DFT results

At the r²SCAN level, RbKBr2F2 (Cmcm) shows a static dielectric constant of 8.2.